Si5C5H2 (P3m1) by the study of doping limits (r2SCAN+rVV10, against HSE06's band edges) -> n-type doping limit below the conduction-band bottom -0.61 eV, p-type doping limit above the valence-band top 0.03 eV
La3 Li1 S7 Si1 (P63) by HSE -> net magnetic moment 0.00 μB/atom